2H-WSe2 (P6_3/mmc, No. 194), neutral Cu_i, 24-atom simulation cell, Se-rich chemical potentials by PET-OMat-S+D3(BJ) (machine-learned potential) => formation energy 1.63 eV
CsOs2O6 (I41/amd), neutral Cs vacancy, 36-atom cell, from the pure elements by DFT-PBEsol => formation energy 3.57 eV
InGa4N5 (I-4), neutral Ga interstitial, 30-atom cell, from the pure elements by DFT-PBEsol => formation energy 6.91 eV
C15 CeAl2, neutral Ce_Al, 24-atom simulation cell, Al-rich chemical potentials by PET-OMat-S (machine-learned potential) => formation energy 3.32 eV
gallium aluminum sulfide (GaAlS3) (C2/m, No. 12), neutral Ga_Al, 30-atom supercell, referenced to the pure elements by PBEsol+D3 (remark: doubtful: it includes the strain energy of another functional's geometry) => formation energy 1.24 eV
GaAlP2 (P3m1), neutral Al vacancy (site 2 of 3), 36-atom cell, from the pure elements by rSCAN (remark: doubtful: it includes the strain energy of another functional's geometry) => formation energy 5.61 eV
magnesium cadmium zinc sulfide (Mg2CdZn3S6) (P3m1, No. 156), neutral v_S (site 2 of 6), 36-atom supercell, referenced to the pure elements by DFT-PBE => formation energy 3.74 eV
hafnium molybdenum nitride (HfMoN2) (P-6m2, No. 187), neutral v_N, 36-atom supercell, referenced to the pure elements by DFT-PBEsol (remark: doubtful) => formation energy 0.83 eV